Formula & Space group & System & Functional & Remark & E_f [eV] \\
\hline
BaIr4Ge6 & I-42m, #121 & V_Ir (q = 0) center, 33-atom cell, from the pure elements & SevenNet-0 (machine-learned potential) & - & 1.3 \\
YPd6Sb4 & P-6m2, #187 & Xe_i (q = 0) center, 33-atom cell, from the pure elements & SCAN+rVV10 & doubtful: it includes the strain energy of another functional's geometry & 5.2 \\
ScZr7 & Immm, #71 & V_Zr (q = 0) center (next to 2 Sc and 9 Zr), 24-atom cell, Zr-rich & PBEsol & - & 1.7 \\
Ba2Pd6BAs & C2/m, #12 & V_Pd (q = 0) center, 30-atom cell, from the pure elements & LDA & doubtful: it includes the strain energy of another functional's geometry & 1.1 \\
LaZr2NbO8 & C2, #5 & V_Zr (q = 0) center (4-fold site), 24-atom cell, from the pure elements & r²SCAN & - & 15.8 \\
Cs5H4Br & C2/m, #12 & V_H (q = 0) center (site 1 of 2), 30-atom cell, from the pure elements & PBEsol+D3(BJ) & doubtful: it includes the strain energy of another functional's geometry & 1.4 \\
Sn4Ge2STe5 & P3m1, #156 & V_Sn (q = 0) center (site 1 of 4), 36-atom cell, from the pure elements & LDA & doubtful: it includes the strain energy of another functional's geometry & 0.8 \\
Hf3Ta2NbC6 & P-1, #2 & V_Ta (q = 0) center, 24-atom cell, from the pure elements & r²SCAN & - & 6.7 \\
InSbSTe2 & P1, #1 & V_In (q = 0) center (site 2 of 2), 30-atom cell, from the pure elements & MS0 & doubtful: it includes the strain energy of another functional's geometry & 1.8 \\
silver aluminum diselenide & R-3m, #166 & V_Se (q = 0) center, 28-atom cell, from the pure elements & PBEsol & doubtful: a reported test of magnetic order or of stability may not show what is said of it & 2.2 \\
GaAl6As7 & I-4m2 & neutral As vacancy (site 4 of 4), 28-atom cell, from the pure elements & PBEsol & - & 3.6 \\
Mg2Ga5 & I4/mmm, #139 & V_Ga (q = 0) center (9-fold site), 28-atom cell, Ga-rich & PET-OMAD-S (machine-learned potential) & - & 1.0 \\
CoCuO3 & R-3 & neutral Co-on-Cu antisite, 40-atom cell, from the pure elements & PBEsol & doubtful: the cells may be in different spin or electronic states, so their differences needn't come from the stated change & -1.2 \\
RuCu8Al3 & P3m1 & neutral Al vacancy (next to 5 Cu and 3 Ru), 48-atom cell, from the pure elements & r2SCAN+SOC & doubtful: it includes the strain energy of another functional's geometry & 2.2 \\
ordered Ga0.75Al0.25P0.75As0.25 & Pm, #6 & V_P (q = 0) center (next to 4 Ga), 32-atom cell, from the pure elements & HSE06 & doubtful: it includes the strain energy of another functional's geometry & 3.7 \\
Cd3SSe2 & P63mc & neutral Cd interstitial, 48-atom cell, from the pure elements & HSE06 & doubtful: it includes the strain energy of another functional's geometry & 2.4 \\
WNi2 & Immm & neutral W vacancy, 27-atom cell, Ni-rich & HSE06 & doubtful: it includes the strain energy of another functional's geometry & 2.8 \\
ordered W2.5Mo0.5Al & P-4m2, #115 & V_Al (q = 0) center, 32-atom cell, from the pure elements & r²SCAN & - & 3.9 \\
ordered Cd0.375Hg0.5Zn0.125Te & Pm, #6 & V_Cd (q = 0) center (site 3 of 3), 32-atom cell, from the pure elements & r2SCAN+D4 & - & 2.3 \\
BaPd2PSb & I4/mmm, #139 & V_Ba (q = 0) center, 30-atom cell, from the pure elements & OFR2 & doubtful: it includes the strain energy of another functional's geometry & 4.5 \\
Nb5Ru & P4/mmm, #123 & V_Nb (q = 0) center (site 3 of 3), 24-atom cell, Nb-rich & PET-MAD-S 1.6 (machine-learned potential) & - & 2.6 \\
Sn3Sb4 & P-43m, #215 & Sb_i (q = 0) center, 28-atom cell, Sb-rich & PET-OMat-S+D3(BJ) (machine-learned potential) & - & 0.6 \\
SnGe5 & Cm, #8 & Sn_Ge (q = 0) center (site 10 of 10), 36-atom cell, Ge-rich & SevenNet-l3i5 (machine-learned potential) & - & -0.1 \\
SnGe3SeTe3 & Cm & neutral Te vacancy (next to 4 Ge and 2 Sn), 48-atom cell, from the pure elements & LDA & doubtful: it includes the strain energy of another functional's geometry & 2.3 \\
H4MnO2Cl2 & C2/m, #12 & V_H (q = 0) center, 36-atom cell, from the pure elements & PBEsol & not the ground state & 1.3 \\
Ni3Cu4 & I4/mmm, #139 & H_i (q = 0) center, 35-atom cell, Cu-rich & r2SCAN+rVV10 & doubtful: it includes the strain energy of another functional's geometry & 0.0 \\
ordered Sn0.25Si0.75 & Pm, #6 & V_Si (q = 0) center (site 2 of 9), 24-atom cell, Si-rich & r²SCAN & - & 1.0 \\
CdZn2Se2Te & Cm, #8 & V_Zn (q = 0) center (site 3 of 4), 36-atom cell, from the pure elements & PBEsol & - & 2.8 \\
In5AlP3As3 & P1, #1 & V_In (q = 0) center (site 3 of 5), 24-atom cell, from the pure elements & r²SCAN & - & 4.3 \\
V2Pt3 & I4/mmm & neutral B interstitial, 25-atom cell, Pt-rich & PBEsol & - & 1.0 \\
Pd3Ni2 & C2/c, #15 & Ni_Pd (q = 0) center (next to 6 Ni and 6 Pd), 30-atom cell, Pd-rich & PBEsol & - & 0.0 \\
In3BN4 & P-43m, #215 & H_i (q = 0) center, 64-atom cell, from the pure elements & PET-OMAD-S (machine-learned potential) & - & -0.9 \\